First-principles data

compound; space group; functional; volume [Å³/atom]
rhombohedral Rb3SbAs6; R3; r2SCAN; 41.0